{"compound": "orthorhombic CdSn2ZnO4", "space_group": "Imm2, No. 44", "method": "DFT (LDA)", "remark": "doubtful", "harmonic mean of the directional hole effective masses [m0]": 1.278}